Simulation summary

AlMo(BO3)2 (space group R-3) was studied in r2SCAN+U, where its formation energy equals -2.72 eV/atom.
CsNb3Se3 (space group P21/m) was studied in DFT-r2SCAN, where its formation energy equals -0.97 eV/atom.
TiSn3O8 (space group Pmm2) (nonmagnetic calculation) was studied in DFT-r2SCAN, where its formation energy equals -2.21 eV/atom.
Within DFT-r2SCAN, ScTi4N5 (space group C2/m) is found to have a formation energy of -1.99 eV/atom.
CaNiCo2O6 (space group P-31m) was studied in r2SCAN+rVV10, where its formation energy equals -1.72 eV/atom.
Within DFT-r2SCAN, Co3PtSi4 (space group R3) is found to have a formation energy of -0.39 eV/atom.
MgZn3Sb8O16 (space group C222) was studied in r2SCAN+rVV10, where its formation energy equals -1.63 eV/atom.
MgCdIn2 (space group I4/mmm) was studied in r2SCAN+rVV10, where its formation energy equals -0.05 eV/atom.